Computed values

At the DFT (r2SCAN) level, tetragonal CsLiHgSe2 (I-4m2, tetragonal) shows a calculated energy band gap of 1.29 eV.
According to LC-ωPBE, Be3Hg2ZnSe6 (P3m1) (on the lattice of Be3Hg2ZnS6) has a calculated energy band gap of 5.79 eV.
At the hybrid DFT (HSE06) level, trigonal Ba2TiMnSe6 (P-3m1, trigonal) (remark: not the ground state) shows a calculated energy band gap of 0.00 eV.
At the DFT (r2SCAN) level, Pt2PdGa (Fmmm) shows a calculated energy band gap of 0.00 eV.